Compound & Symmetry & Functional & Result \\
\hline
BaInBO₃F₂ & P6₃/m, #176 & DFT-r2SCAN & isochoric specific heat at 298 K 0.426 J/(g K) \\
WSc₂O₆ & P4₂/mnm, #136 & DFT-r2SCAN & highest polar longitudinal frequency 798 cm-1 \\